Silicon-site iron in 4H-carborundum (space group P6_3mc) (4H polytype, hexagonal (h) Si site, charge +2, 2 unpaired electrons, no free-carrier scattering, averaged over directions) was studied in PBEsol (partly with r2SCAN force constants) + T-matrix and Boltzmann transport (remark: the same calculation in r2SCAN missed its lab check on dopants that give free carriers; the defect's scattering is probably a little low; leaves out scattering by the defect's spin or reorientation; from a small supercell, whose images affect the defect strongly; sensitive to a small gap between the defect's levels), where its κL at room temperature with 1 × 10¹⁷ defects/cm³ equals 425 W/mK, its lattice thermal conductivity at room temperature for a defect concentration of 1 × 10¹⁸ cm⁻³ equals 418 W/mK, its lattice thermal conductivity κl (300 K, 1e19 defects/cm³) equals 367 W/mK, its phonon thermal conductivity at room temperature and a defect density of 1 × 10²⁰ cm⁻³ equals 221 W/mK and its phonon thermal conductivity at room temperature and a defect density of 1 × 10²¹ cm⁻³ equals 95.9 W/mK.
Within r2SCAN + T-matrix and Boltzmann transport, aluminum at an interstitial site in wurtzite gallium mononitride (charge +1, no free-carrier scattering, 1e20 defects/cm³, averaged over directions) (remark: this method missed its lab check on dopants that give free carriers; the defect's scattering is probably a little low) is found to have a lattice thermal conductivity at room temperature with a boundary scattering length of 20 nm of 14.6 W/mK, a lattice thermal conductivity at room temperature with a boundary scattering length of 100 nm of 29.5 W/mK and a lattice thermal conductivity at room temperature with a boundary scattering length of 1000 nm of 49.7 W/mK.
Within PBEsol (partly with r2SCAN force constants) + T-matrix and Boltzmann transport, a substitutional iridium dopant in cubic diamond (carbon) (charge -1, no free-carrier scattering, 1e20 defects/cm³) (remark: the same calculation in r2SCAN missed its lab check on dopants that give free carriers; from a small supercell, whose images affect the defect strongly; the force constants are rough) is found to have a lattice thermal conductivity at room temperature with a boundary scattering length of 20 nm of 60.8 W/mK, a lattice thermal conductivity at room temperature with a boundary scattering length of 100 nm of 150 W/mK and a lattice thermal conductivity at room temperature with a boundary scattering length of 1000 nm of 246 W/mK.
Within PBEsol (partly with r2SCAN force constants) + T-matrix and Boltzmann transport, Se on O's site in rutile SnO2 (space group P42/mnm) (neutral, Se relaxed off the site, 1e20 defects/cm³, averaged over directions) (remark: the same calculation in r2SCAN missed its lab check) is found to have a lattice thermal conductivity at room temperature with a boundary scattering length of 20 nm of 8.64 W/mK, a lattice thermal conductivity at room temperature with a boundary scattering length of 100 nm of 14.2 W/mK and a lattice thermal conductivity at room temperature with a boundary scattering length of 1000 nm of 20.7 W/mK.